Calculated properties

Crystal; Space group; Case; Theory; Remark; Isotropic part of the zinc-67 hyperfine coupling [MHz]; Axial hyperfine parameter b(⁶⁷Zn) (where A∥ = a + 2b) [MHz]
wurtzite ZnO; P63mc; C on O's site, charge +1, spin 3/2, about C3v symmetry, nucleus: Zn with 4 O at 1.96 to 1.99 Å, 3.81 Å from the atom with the most spin, mean of 6 alike; r2SCAN on HSE06 geometries; "this charge is never the stable one; the isotropic part lacks core polarization"; -0.94; 0.06